DFT results

HSE06 with spin-orbit coupling where it matters, averaged at 300 K run on Ba₆CdNb₂O₁₈Sn₃ (space group P3̄m1) finished: average hole effective mass (HSE06) = 2.68 m0
a calculation of masses (PBEsol's bands fitted to HSE06's, with spin-orbit coupling) run on kesterite-type Cu₂Se₄SiZn, carriers: holes finished: average hole effective mass (HSE06) = 0.77 m0, minimum effective mass of holes over all directions at the HSE06 level = 0.67 m0, HSE06-calculated hole mass m_h along the highest-mass direction = 0.83 m0, HSE06 hole DOS mass = 0.91 m0, assured m*_DOS,h (HSE06) = 0.66 m0, HSE06 hole complexity factor = 1.3
a calculation of masses (PBEsol's bands fitted to HSE06's, with spin-orbit coupling) run on LiZnSb (space group F-43m), carriers: holes finished: average hole effective mass (HSE06) = 0.25 m0, minimum effective mass of holes over all directions at the HSE06 level = 0.25 m0, HSE06-calculated hole mass m_h along the highest-mass direction = 0.25 m0, HSE06 hole DOS mass = 0.40 m0, assured m*_DOS,h (HSE06) = 0.40 m0, HSE06 hole complexity factor = 2
HSE06 with spin-orbit coupling where it matters, averaged at 300 K run on MoTe₂ (space group P6₃/mmc) finished: average hole effective mass (HSE06) = 1.23 m0